non-crystalline In–Ga–Zn oxide with [In]:[Ga]:[Zn] = 1:1:2, O atom (bonded to 2 In and 2 Zn; 2.79 Å from the defect) at interstitial H (charge -1; as a hydroxyl; nearest metals Zn at 2.4 Å, Zn at 2.5 Å, In at 2.7 Å, Zn at 2.8 Å and Zn at 3.3 Å)
functional: HSE06 on r²SCAN geometries
remark: such values missed their lab check; a learned potential made the glass; metals trap two of the electrons, and in HSE06 such forms are almost never as stable as charge +1; includes a lasting rearrangement of the glass
oxygen-17 quadrupolar coupling C_Q: 1.71 MHz

model 4 of SiO₂ on polar 4H-SiC surfaces, C atom (bonded to 3 Si at 1.78 to 1.79 Å; 2.1 Å from the defect's centre; 3.1 Å into the 4H-SiC from the interface at the C face (000-1) of 4H-SiC) at a Si vacancy (charge -3; spin moment 1 μB; 3.9 Å into the 4H-SiC from the interface at the C face (000-1) of 4H-SiC) in a stack
functional: PBEsol ΔSCF on HSE06 geometries
remark: atoms' shifts narrowly missed their lab check; one small model of the interface; the mean of any spin-split line
C 1s core-level shift relative to the same atom in the defect-free structure: -2.84 eV

clean Cu(111) vs. AlN(0001) with 75% of the top-layer Al atoms capped by NH₂ and the other 25% by NH₃, initial uptake of tetraisopropoxohafnium with no inhibitor, partial pressure of the precursor: 10 Pa
functional: transition-state theory on optB88-vdW//r²SCAN+rVV10 (no better than guessing on published processes)
remark: r2SCAN+rVV10 missed its lab check on sticking probabilities; first steps on ideal surfaces, not a film's selectivity; the limits are for a further step that takes 1 s or no time; this approach missed its lab check on selectivity; uptake on AlN may be too low; uptake on Cu(111) may be too high
lower limit of log10 of the uptake-rate ratio Cu(111)/AlN at 150 °C: 0.0
lower limit of log10 of the uptake-rate ratio Cu(111)/AlN at 250 °C: 2.7
lower limit of log10 of the uptake-rate ratio Cu(111)/AlN at 350 °C: 2.6
upper limit of log10 of the uptake rate on Cu(111) over that on AlN at 150 °C: 2.3
upper limit of log10 of the uptake rate on Cu(111) over that on AlN at 250 °C: 3.7
upper limit of log10 of the uptake rate on Cu(111) over that on AlN at 350 °C: 4.6

cubic diamond (C), Vac_{C}–O_{C} pair, charge state -2, S = 1, approximately Cs symmetry
functional: DD-PBE0 on HSE06 geometries
remark: such values missed their lab check; not corrected for spin contamination
ZFS parameter D (spin-spin only): 3234 MHz
absolute value of the rhombic ZFS parameter E (spin-spin part): 188 MHz

a-Al₂O₃-coated a-In₃GaZn₂O₈, O atom (bonded to 1 H at 1.00 Å and 2 Al at 1.80 to 1.83 Å; bonded to the added H; 2.0 Å into the amorphous Al2O3 from the interface) at an O vacancy with added 2 H (charge +4; 0.3 Å into the amorphous In3GaZn2O8 from the interface) in a stack
functional: PBEsol ΔSCF on HSE06 geometries
remark: atoms' shifts narrowly missed their lab check; one small model of the interface; includes a wider rearrangement of the stack; the passivant doesn't stay bonded at the defect; a lower structure may be missing
O 1s core-level shift relative to the same atom in the defect-free structure: 3.33 eV
initial-state term of ΔEB(O 1s) relative to the same atom in the defect-free model: 2.79 eV
ΔEB^final(O 1s), screening term only, vs. the same atom without the defect: 0.54 eV

IrH* dissociation into Ir* + H* over Si-terminated IrSi(011) (axis order b < a < c)
functional: harmonic transition-state theory on RPBE//rev-vdW-DF2
base-10 logarithm of the forward reaction rate constant in s⁻¹ at 200 °C: 5.4
base-10 logarithm of the forward reaction rate constant in s⁻¹ at 300 °C: 6.7
base-10 logarithm of the forward reaction rate constant in s⁻¹ at 400 °C: 7.6
log10 kb (s⁻¹ per site, unit coverages) at 300 °C: 9.0

rock-salt TiC [Fm3̄m, #225], interstitial F (Fᵢ) diffusion, path: the lowest for long-range travel
functional: r2SCAN
remark: not checked against measurements
migration barrier: 4.73 eV

L12 Pt₃Ag [Pm3̄m, #221], r2SCAN-relaxed structure
functional: LAK + Boltzmann transport with a constant relaxation time
remark: the same calculation in r2SCAN missed its lab check on Hall coefficients for a constant mean free path
ordinary RH (295 K, B → 0): -2.08 ×10⁻¹⁰ m³/C

diamond cubic Si [Fd-3m], Ga on Si's site next to interstitial C, charge 0, spin 1/2, about C2v symmetry, nucleus: Si with 4 Si at 2.35 to 2.36 Å, 8.95 Å from the atom with the most spin, mean of 4 alike
functional: r²SCAN on HSE06 geometries
net spin within the atom's Voronoi cell: 0.003 electrons

hydroxylated m-HfO₂(001) (7.6 bridging OH nm⁻²) after exchange of 0.9 OH nm⁻² for Br, 1.05 nm² surface cell
functional: r²SCAN+rVV10
remark: from a provisional projection
initial-state average ICOHP of the back bonds to O left unbroken, for surface Hf that gains 1 added Br neighbours: -5.05 eV
final-state average ICOHP of the unbroken back bonds to O of surface Hf atoms having 1 added Br neighbors: -4.59 eV

OH-covered a-SiO₂ with 4.1 OH nm⁻², reaction O-SiH(NMe2)2* → O-SiH2(NMe2)* + MeN=CH2 (β-hydride elimination; following O-H* + SiH(NMe2)3 → O-SiH(NMe2)2* + HNMe2; the grafted Si is bonded to one O of the surface), 1.45 nm² surface cell
functional: rev-vdW-DF2//r²SCAN+rVV10
remark: not checked against measurements; one patch of a glass that a learned potential made
overall reaction energy, products separated: 2.20 eV
reaction energy to separated products at the most favourable site found: 1.94 eV
reaction energy, final state = products on the surface before desorption: 1.45 eV
energy required to desorb the gaseous product: 0.75 eV

Cu at the Σ7 (321)[-111] symmetric tilt grain boundary in bcc Mo, substituting for Mo 1.8 Å from the boundary plane, one solute atom per 0.93 nm²
functional: r2SCAN
remark: this method missed its lab check
E_seg relative to a substitutional site in bulk Mo (negative if bound): -0.85 eV